First-principles data

With DFT-HSE06, we obtain for the (101̄0) Ni₅Si surface [#189] (slab thickness = 7.3 Å) (remark: doubtful: it includes the strain energy of another functional's geometry) a γ_surf of 2.32 J/m².
Calculations on the (010) NbPtSi surface [#62] (slab thickness = 9.5 Å) with DFT-r2SCAN yield a γ_surf of 2.44 J/m².
Calculations on the (100) Mn₂Pt₅Zn surface [#55] (slab thickness = 8.1 Å) with DFT-PBEsol yield a γ_surf of 2.36 J/m².
With DFT-r2SCAN, we obtain for the (100) WMo₃C₄ surface [#31] (slab thickness = 7.2 Å) a γ_surf of 3.67 J/m².
With HSEsol, we obtain for the (0001) surface of Ir2Rh [P-3m1] (19.8 Å film) (remark: doubtful: it includes the strain energy of another functional's geometry) a γ_surf of 2.95 J/m².
With DFT-PBEsol, we obtain for the (010) Ga₄NP₂As surface [#8] (slab thickness = 9.3 Å) a γ_surf of 0.68 J/m².
Calculations on the (001) Ra₂PdO₃ surface [#71] (slab thickness = 6.7 Å) with PET-MAD-S 1.6 (machine-learned potential) yield a γ_surf of 0.39 J/m².
With DFT-PBEsol, we obtain for the (010) CaZnTeO₅ surface [#15] (slab thickness = 9.2 Å) a γ_surf of 1.62 J/m².
Calculations on the (112̄0) LaAg₂Sn surface [#194] (slab thickness = 11.9 Å) with DFT-HSE06 (remark: doubtful: it includes the strain energy of another functional's geometry) yield a γ_surf of 0.91 J/m².
With PET-MAD-S 1.6 (machine-learned potential), we obtain for the (100) surface of LaCo2B2 [I4/mmm] (7.1 Å film) a γ_surf of 2.29 J/m².
Calculations on the (110) surface of ZrTi2Mn [P4/mmm] (4.2 Å film) with DFT-r2SCAN yield a γ_surf of 1.88 J/m².
With DFT-PBEsol, we obtain for the (112̄0) CaLa₂Ir surface [#166] (slab thickness = 4.1 Å) a γ_surf of 0.86 J/m².
With DFT-PBEsol, we obtain for the (010) Sc₂SbBi surface [#57] (slab thickness = 10.8 Å) a γ_surf of 0.93 J/m².
Calculations on the (010) Ni₃Te₂Se₄ surface [#12] (slab thickness = 5.5 Å) with r²SCAN+rVV10 (remark: doubtful: it includes the strain energy of another functional's geometry) yield a γ_surf of 0.78 J/m².
With DFT-r2SCAN, we obtain for the (11-20) surface of InAlTe2 [R3m] (10.1 Å film) a γ_surf of 0.21 J/m².
With MACE-MPA-0 (machine-learned potential), we obtain for the (100) UCoP₂ surface [#129] (slab thickness = 7.3 Å) a γ_surf of 1.47 J/m².